Computed values

trigonal AlGa4InP6 (No. 156)
functional: r2SCAN meta-GGA
hole mass (harmonic mean over directions): 0.360 m_e

rhombohedral TaLaMg2O6 (No. 148)
functional: DFT-LDA
remark: doubtful
hole mass (harmonic mean over directions): 2.554 m_e

orthorhombic SnCs2Se3 (No. 63)
functional: TASK
remark: doubtful
hole mass (harmonic mean over directions): 0.635 m_e

MgZnCd2Se4 (Cm)
functional: r2SCAN meta-GGA
hole mass (harmonic mean over directions): 0.350 m_e
highest zone-centre vibration of the computed cell: 290.5 cm⁻¹

rhombohedral NbLu2LiO6 (No. 146)
functional: optB86b-vdW
hole mass (harmonic mean over directions): 2.115 m_e

Ag4C2S5O (P1)
functional: r2SCAN+D4
remark: doubtful
hole mass (harmonic mean over directions): 1.139 m_e

orthorhombic KRb2CsF4 (No. 44)
functional: HSE06 hybrid DFT
remark: doubtful
hole mass (harmonic mean over directions): 3.740 m_e

NaIn2Cl3 (Immm)
functional: DFT (PBEsol)
remark: doubtful
hole mass (harmonic mean over directions): 0.642 m_e

tetragonal Ga2Se5 (No. 87)
functional: r2SCAN meta-GGA
remark: doubtful
hole mass (harmonic mean over directions): 0.655 m_e

rhombohedral PbFrF3 (No. 161)
functional: DFT (PBEsol)
hole mass (harmonic mean over directions): 0.447 m_e
shear modulus (Hill average): 10.73 GPa
Young's modulus (Hill average): 29.42 GPa
elastic constant C11: 56.29 GPa
elastic constant C12: 38.30 GPa
elastic constant C13: 30.43 GPa

cubic Hg3CaF8 (No. 221)
functional: DFT (PBEsol)
remark: doubtful
hole mass (harmonic mean over directions): 2.422 m_e

tetragonal SnMgCuNaSe4 (No. 82)
functional: DFT (PBEsol)
hole mass (harmonic mean over directions): 0.253 m_e
shear modulus (Hill average): 11.13 GPa
Young's modulus (Hill average): 30.81 GPa
elastic constant C11: 51.84 GPa
elastic constant C12: 40.55 GPa

orthorhombic Cs2H2FI3 (No. 42)
functional: optB88-vdW
hole mass (harmonic mean over directions): 0.669 m_e

tetragonal ordered Sr0.75Ca0.25S (No. 123)
functional: DFT (PBEsol)
hole mass (harmonic mean over directions): 0.497 m_e
shear modulus (Hill average): 35.92 GPa
Young's modulus (Hill average): 88.48 GPa
elastic constant C11: 99.93 GPa
elastic constant C12: 45.17 GPa

cubic AlNaRbCsH6 (No. 216)
functional: PBEsol+D3(BJ)
hole mass (harmonic mean over directions): 1.037 m_e

Tl3TeBr (C2/m)
functional: r2SCAN+SOC
hole mass (harmonic mean over directions): 0.851 m_e